First-principles data

When interstitial Mo (Mo_i) in 4H-silicon carbide (P63mc, no. 186) (4H polytype, charge +3, spin 3/2, about C3v symmetry, nucleus: Mo with 6 C at 2.11 to 2.32 Å and 6 Si at 2.27 to 2.56 Å, part of the defect and with the most spin) is calculated with PBEsol on HSE06 geometries (remark: not checked against measurements; the ground state is unsure), the quadrupole coupling constant e²qQ/h of ⁹⁵Mo is -1.33 MHz.